ordered Mg<sub>0.125</sub>Hg<sub>0.875</sub>S<sub>0.25</sub>Te<sub>0.75</sub> (Pm) by DFT-PBEsol (remark: doubtful: the cell and its end members may not have kept one structure) → energy of mixing from Mg4STe3 and Hg4STe3 in the R3m structure -22.87 meV/atom